DFT results

anatase TiO2 with 1 Zn for Ti and 1 W for Ti in 16 formula units (lowest arrangement found, stress-free) was studied in GGA-PBEsol (remark: the same calculation in r2SCAN+rVV10 missed its lab check; these methods wrongly put other TiO2 phases below rutile), where its energy relative to rutile equals -26.1 meV per formula unit. gallium- and antimony-doped TiO2 anatase (1 Ga and 1 Sb in place of titanium in 16 formula units) (lowest arrangement found, stress-free) was studied in HSE06 on r2SCAN+rVV10 geometries (remark: the same calculation in r2SCAN+rVV10 missed its lab check; these methods wrongly put other TiO2 phases below rutile), where its energy relative to rutile equals -51.9 meV per formula unit. Within r2SCAN+rVV10, phosphorus- and lithium-doped TiO2 anatase (3 P and 1 Li in place of titanium in 16 formula units) (lowest arrangement found, stress-free) (remark: this method missed its lab check; the rutile cell can't hold a distortion that may lower it; these methods wrongly put other TiO2 phases below rutile) is found to have an energy relative to rutile of 19.1 meV per formula unit. the alpha-PbO2-type polymorph of TiO2 with 1 beryllium and 1 tungsten co-substituted for titanium in every 16 formula units (lowest arrangement found, stress-free) was studied in GGA-PBEsol (remark: the same calculation in r2SCAN+rVV10 missed its lab check; the rutile cell is partly reconstructed; the rutile cell can't hold a distortion that may lower it; the α-PbO2-type cell is partly reconstructed; these methods wrongly put other TiO2 phases below rutile; the α-PbO2-type cell's phonons weren't tested), where its energy relative to rutile equals -2.5 meV per formula unit. defective TiO2 (structure type α-PbO2) with 1 O missing and 2 Ti substituted by Lu in 8 f.u. (lowest arrangement found, stress-free) was studied in HSE06 on r2SCAN+rVV10 geometries (remark: the same calculation in r2SCAN+rVV10 missed its lab check; the α-PbO2-type cell is probably only metastable; the α-PbO2-type cell may be better seen as another phase, as it has trigonal-prismatic sites; the α-PbO2-type cell is partly reconstructed; these methods wrongly put other TiO2 phases below rutile; the α-PbO2-type cell's phonons weren't tested), where its energy relative to rutile equals -13.0 meV per formula unit. Within GGA-PBEsol, (La, Cl)-codoped TiO2 in the α-PbO2 structure (1 La_Ti + 1 Cl_O in 16 f.u.) (lowest arrangement found, stress-free) (remark: the same calculation in r2SCAN+rVV10 missed its lab check; the rutile cell can't hold a distortion that may lower it; the α-PbO2-type cell is partly reconstructed; these methods wrongly put other TiO2 phases below rutile; the α-PbO2-type cell's phonons weren't tested) is found to have an energy relative to rutile of -30.7 meV per formula unit. Within LDA, (B, F)-codoped TiO2 in the α-PbO2 structure (1 B_Ti + 1 F_O in 16 f.u.) (lowest arrangement found, stress-free) (remark: the same calculation in r2SCAN+rVV10 missed its lab check; the rutile cell can't hold a distortion that may lower it; these methods wrongly put other TiO2 phases below rutile; the α-PbO2-type cell's phonons weren't tested) is found to have an energy relative to rutile of -5.2 meV per formula unit. the alpha-PbO2-type polymorph of TiO2 with 1 lead and 2 tantalum co-substituted for titanium in every 16 formula units (lowest arrangement found, stress-free) was studied in GGA-PBEsol (remark: the same calculation in r2SCAN+rVV10 missed its lab check; the rutile cell can't hold a distortion that may lower it; the α-PbO2-type cell is partly reconstructed; these methods wrongly put other TiO2 phases below rutile; the α-PbO2-type cell's phonons weren't tested), where its energy relative to rutile equals -51.3 meV per formula unit.